HSE06 on r2SCAN geometries predicts that an O atom (bonded to 3 Ga; 3.58 Å from the defect) at an O vacancy (charge +2; the missing O was bonded to 3 Ga; nearest metals Ga at 2.0 Å, Ga at 2.2 Å, Ga at 2.2 Å, Ga at 3.1 Å and Ga at 3.6 Å) in amorphous Ga-Zn-O with Ga:Zn = 5:1 (remark: such values missed their lab check; a learned potential made the glass; the sign means little, as η is near 1) has a C_Q(¹⁷O) of -3.92 MHz.
HSE06 on r2SCAN geometries gives an O atom (bonded to 2 Ga and 1 Zn at 1.84 to 1.94 Å) in amorphous 1:4:1 indium-gallium-zinc oxide (no defects, quench #8) (remark: such values missed their lab check; a learned potential made the glass) a C_Q(¹⁷O) of 5.44 MHz.
LAK on r2SCAN geometries gives an O atom (bonded to 2 In and 2 Ga; 3.27 Å from the defect) at an O vacancy (charge 0; the missing O was bonded to 2 In and 2 Ga; nearest metals Ga at 1.6 Å, In at 1.8 Å, In at 2.5 Å, Ga at 2.8 Å and Zn at 2.9 Å) in amorphous 2:3:1 indium-gallium-zinc oxide (remark: such values missed their lab check; a learned potential made the glass) a C_Q(¹⁷O) of 3.03 MHz.
r2SCAN predicts that an O atom (bonded to 3 In; 3.11 Å from the defect) at an O vacancy (charge +2; the missing O was bonded to 3 In; nearest metals In at 2.1 Å, In at 2.2 Å, In at 2.5 Å, In at 3.4 Å and In at 3.8 Å) in am-In$_2$O$_3$ (remark: such values missed their lab check; a learned potential made the glass) has a C_Q(¹⁷O) of 5.04 MHz and an electric field gradient asymmetry parameter of 0.24.
HSE06 on r2SCAN geometries gives an O atom (bonded to 1 Ga and 3 Zn; 2.58 Å from the defect) at an O vacancy holding two H (charge +2; as one H on metal and a hydroxyl; the missing O was bonded to 1 Ga and 3 Zn; nearest metals Ga at 1.8 Å, Zn at 1.9 Å, Zn at 2.5 Å, Ga at 3.2 Å and Zn at 3.2 Å) in amorphous Ga-Zn oxide (Ga:Zn = 1:5) (remark: such values missed their lab check; a learned potential made the glass) a C_Q(¹⁷O) of 3.49 MHz.
r2SCAN gives an O atom (bonded to 4 In; 2.73 Å from the defect) at an O vacancy holding one H (charge +1; as H on metal; the missing O was bonded to 3 In and 1 Zn; nearest metals In at 2.1 Å, In at 2.2 Å, In at 2.6 Å, Zn at 3.3 Å and In at 3.4 Å) in amorphous In-Zn-O with In:Zn = 5:1 (remark: such values missed their lab check; a learned potential made the glass) a C_Q(¹⁷O) of 1.78 MHz and an electric field gradient asymmetry parameter of 0.24.
LAK on r2SCAN geometries gives an O atom (bonded to 1 Ga and 2 Zn; 2.90 Å from the defect) at two interstitial H from a split H2 (charge 0; as one H on metal and a hydroxyl; the metals nearest to either H are Zn at 1.6 Å, Ga at 2.4 Å, Zn at 2.5 Å, Ga at 2.6 Å and Zn at 2.7 Å) in reduced-density amorphous InGaZnO$_4$ (ρ = 5.53 g cm⁻³) (remark: such values missed their lab check; a learned potential made the glass) a C_Q(¹⁷O) of 3.30 MHz.
r2SCAN gives an O atom (bonded to 3 In; 3.25 Å from the defect) at an O vacancy with one H 4.2 Å away (charge -1; as H on metal; the missing O was bonded to 1 In and 2 Ga; the metals nearest to the vacant site are Zn at 1.7 Å, In at 1.8 Å, In at 2.3 Å, In at 2.4 Å and Ga at 3.5 Å) in amorphous In-Ga-Zn oxide (In:Ga:Zn = 4:1:1) (remark: such values missed their lab check; a learned potential made the glass; metals trap two of the electrons, and in HSE06 such forms are almost never as stable as charge +1) a C_Q(¹⁷O) of 5.23 MHz and an electric field gradient asymmetry parameter of 0.38.